## zircon-type HfSiO<sub>4</sub>, nearest-neighbor H<sub>i</sub>–F<sub>O</sub> pair, charge -1, spin 1/2, about C1 symmetry, nucleus: O with 1 Si at 1.61 Å and 2 Hf at 2.20 Å, 2.2 Å from the atom with the most spin
HSE results
remark: this charge is never the stable one; the sign means little, as η is near 1
quadrupolar coupling constant χ of oxygen-17: 2.78 MHz
quadrupole asymmetry parameter: 0.95

## monoclinic ZrO2 (P21/c), Mn on Zr's site, charge 0, spin 3/2, about C1 symmetry, nucleus: O with 1 Mn at 1.85 Å and 2 Zr at 2.10 Å, 1.85 Å from the atom with the most spin
r²SCAN on HSE06 geometries results
quadrupolar coupling constant χ of oxygen-17: -4.84 MHz
spin density integrated over the atom's Voronoi cell: -0.008 electrons